First-principles data

Ir(001) deposited on Sr-terminated SrHfO3(010) (orthorhombic perovskite type) / r²SCAN+rVV10 with HSE06 band edges / Φ_Bn 2.52 eV
K(110) deposited on La2O3(0001) (A-type sesquioxide type) / r²SCAN+rVV10 (remark: this method failed a lab check: a work of adhesion's change between two substrates) / separation work 0.230 J/m2 / effective work of adhesion min(W_sep, 2γ_metal) 0.233 J/m2 / contact angle θ 40.5 °
monoclinic Ba2ZnO3(001)/cubic GaAs(100) junction / r²SCAN+rVV10 / ideal work of separation (W_sep) 1.12 J/m2 / minimum distance across the interface d_min 1.85 Å / interface dipole potential step ΔV -2.19 eV
C15 ScNi2(111)/zinc-blende ZnTe(110) junction / r²SCAN+rVV10 (remark: this method failed a lab check: work of separation) / ideal work of separation (W_sep) 1.96 J/m2
CoNi2 [Cmcm] / r²SCAN / maximum local magnetic moment 2.03 μB / magnetisation μ_0M 1.23 T / absolute DOS spin polarization at E_F 69 % / energy gain of the FM state over the most stable alternative spin configuration 70 meV per magnetic atom
Sn(100) deposited on ZrO2(100) (polar orthorhombic hafnia structure) / r²SCAN+rVV10 (remark: this method failed a lab check: a work of adhesion's change between two substrates) / separation work 0.540 J/m2 / effective work of adhesion min(W_sep, 2γ_metal) 0.545 J/m2 / contact angle θ 94.8 °
MAX-phase Ti2AlN(0001)/cubic BaO(100) stack, coincidence cell 2 / r²SCAN+rVV10 with HSE06 band edges (remark: this method failed a lab check: a barrier's change between two metals on one substrate) / Φ_Bn 1.04 eV / Φ_Bp 2.19 eV
Fddd TiGe2(111) on P-31m Ta2N(10-10) / r²SCAN+rVV10 / ideal work of separation (W_sep) 3.18 J/m2 / minimum distance across the interface d_min 2.16 Å / ΔΦ (TiGe2 relative to Ta2N) 0.226 eV
HgI2/HfS2 van der Waals heterostructure / r²SCAN+rVV10 / interface binding energy 9.94 meV Å⁻² / interlayer distance d 3.54 Å / potential step due to the interface dipole -0.0442 eV
L12 NbRh3(110)/fluorite CaF2(110) junction / r²SCAN+rVV10 (remark: this method failed a lab check: work of separation) / ideal work of separation (W_sep) 1.41 J/m2
cubic ZnSe(100) on tetragonal ZnP2(001) / r²SCAN+rVV10 with HSE06 band edges / valence band offset of ZnSe with respect to ZnP2 -0.109 eV / conduction band offset of ZnSe with respect to ZnP2 0.108 eV
hexagonal PdTe(0001)/hexagonal Nb3Te4(10-10) junction / r²SCAN+rVV10 / ideal work of separation (W_sep) 0.853 J/m2 / minimum distance across the interface d_min 2.58 Å / ΔΦ (PdTe relative to Nb3Te4) 1.05 eV
Ge2 Pr1 Ru2 [No. 139] / r²SCAN / modulus of rigidity 71 GPa / Young's modulus 180 GPa
hexagonal Mo2GaC(10-12)/delafossite PtCoO2(01-12) junction / r²SCAN+rVV10 / ideal work of separation (W_sep) 2.41 J/m2 / minimum distance across the interface d_min 2.02 Å / ΔΦ (Mo2GaC relative to PtCoO2) -0.972 eV
Pm-3m NbIr3(111) on C2/m TaSb2(10-1) / r²SCAN+rVV10 / ideal work of separation (W_sep) 2.42 J/m2 / minimum distance across the interface d_min 2.57 Å / ΔΦ (NbIr3 relative to TaSb2) 0.455 eV
hexagonal NbN(10-10)/hexagonal Nb3Se4(10-10) junction / r²SCAN+rVV10 / ideal work of separation (W_sep) 1.50 J/m2 / minimum distance across the interface d_min 2.00 Å / ΔΦ (NbN relative to Nb3Se4) 1.78 eV
triclinic Te3SeO8(001)/hexagonal MoTe2(0001) junction / r²SCAN+rVV10 / ideal work of separation (W_sep) 0.239 J/m2 / minimum distance across the interface d_min 3.26 Å / interface dipole potential step ΔV -0.0965 eV
Pm-3m SrMg(110) on Fm-3m Cu(110) / r²SCAN+rVV10 / ideal work of separation (W_sep) 2.30 J/m2 / minimum distance across the interface d_min 2.60 Å / ΔΦ (SrMg relative to Cu) -1.55 eV
LuNb on amorphous Al2O3 / r²SCAN (remark: a learned potential made the glass; this method failed a lab check: effective work function on HfO₂) / Φ_m,eff 3.47 eV
Cmcm InI(010) on Fm-3m BaO(100) / r²SCAN+rVV10 with HSE06 band edges / valence band offset of InI with respect to BaO 0.804 eV / conduction band offset of InI with respect to BaO -1.01 eV
interface between Sr and BP(001) / r²SCAN with HSE06 band edges (remark: this method failed a lab check: a barrier's change between two contacts on one III–V crystal; this method failed a lab check: a barrier's change between two nitrides or other such compounds on Si or Ge) / Φ_Bn 0.814 eV / Φ_Bp 1.13 eV
tetragonal Sr3Ti2O7(001) on orthorhombic RuP2(101) / r²SCAN+rVV10 with HSE06 band edges / valence band offset of Sr3Ti2O7 with respect to RuP2 -1.65 eV / conduction band offset of Sr3Ti2O7 with respect to RuP2 0.760 eV
Mo0.5W0.5S2/ZrSeS van der Waals heterostructure / r²SCAN+rVV10 with HSE06 band edges (remark: this method failed a lab check: barrier for holes) / valence band offset of ZrSeS with respect to Mo0.5W0.5S2 -0.154 eV
Pt3Si [Pnma] / r²SCAN+rVV10 / DFT (r2SCAN+rVV10) work of adhesion to the copper (111) surface 3.30 J/m2 / interface energy with Cu(111) (r2SCAN+rVV10) 0.44 J/m2 / wetting ratio W_ad/2γ with Cu(111) (r²SCAN+rVV10) 0.886